Calculated properties

When an O atom (bonded to 2 O) of gaseous ozone (O3) (isolated molecule) is calculated with r2SCAN+rVV10, the bond length d(O-O) is 1.26 Å.
We ran RPBE at r2SCAN's lattice on an O_i center in alpha-quartz silica (space group P3_221) (C1 geometry, q = +1) and found that its d(O–O) at the defect is 1.357 Å.